Task: estimate the r2SCAN+rVV10 result for LiBaBi2Br [P4/nmm].
Answer: net magnetic moment 0.00 μB per atom

Task: estimate the r²SCAN result for ordered K0.5Li0.5CdBi [P-3m1, trigonal] (temperature: 300, doping: 20).
Answer: two-signed Seebeck coefficient at 300 K 0 μV/K

Task: estimate the HSE06 result for Na3H(CN2) [P63/mmc, hexagonal].
Answer: calculated least direct gap 4.13 eV and density 1.87 g/cm³

Q: What does r²SCAN give for Ba2ThMn2Sb4 [C2/m]?
A: The calculated band gap is 0.37 eV.

Q: What does r²SCAN give for Ca3O2Te [P-3m1]?
A: The calculated band gap is 0.29 eV.

Q: What does r2SCAN+rVV10 give for Al2S3 (aluminium sulfide) [R-3c, rhombohedral]?
A: The net magnetic moment is 0.00 μB per atom.

Q: What does r2SCAN+rVV10 give for K2BaI4 [I-42d, tetragonal]?
A: The formation energy is -1.86 eV per atom.

Task: estimate the r2SCAN, on the structure from HSE06 result for GaSiP [Imm2].
Answer: electronic permittivity in r2SCAN 10.73